PBE0 gives K3ScF2Cl4 [I4/mmm] a calculated band-gap energy of 6.31 eV.